Formula & Space group & System & Method & Remark & Result \\
\hline
Sr$_3$Pd$_2$Zn$_2$P$_4$ & #164 & - & DFT (r2SCAN) & - & computed band gap 0.00 eV \\
Sr$_3$Lu$_4$O$_9$ & #146 & - & hybrid DFT (HSE06) & - & computed band gap 4.74 eV \\
ilmenite CdTiO3 & R-3 & neutral O vacancy & DFT (r2SCAN) & - & change of the net moment by a vacancy 0.00 μB \\
Ni$_8$Si & #139 & - & DFT (r2SCAN) & - & magnetic moment 0.43 μB/atom \\
ScIr2O6 & P21/m & - & DFT (r2SCAN) & the magnetic order is undecided & magnetic moment 0.00 μB/atom \\
Cd2Sn2BiP3 & C2 & - & r²SCAN+rVV10 & - & computed least direct gap 0.26 eV \\
Sc3SeS2 & Immm & (010) surface & r²SCAN+rVV10 & - & surface energy 0.68 J/m2 \\
Cd4TeS3 & R3m & - & DFT (r2SCAN) & - & density 5.07 g/cm³; energy above competing phases 40 meV/atom; cohesive energy 2.63 eV/atom \\
T2-phase NaNbO$_3$ & - & - & DFT (r2SCAN) & - & magnetic moment 0.00 μB/atom \\
molybdenite (MoS$_2$) & #194 & vacant S site & the study of a defect in HSE06 (with r²SCAN+rVV10's lattice and size correction) & - & defect's acceptor level by HSE06, above the valence-band top 0.86 eV; distance of the anion vacancy's deepest level from a band edge, by HSE06 0.60 eV \\
NiCd$_4$In$_7$Sn$_4$As$_{16}$ & #82 & - & r²SCAN+rVV10 & - & bulk modulus 60 GPa \\
ScRh4In3 & I4/mmm & - & DFT (LDA) & - & computed band gap 0.00 eV \\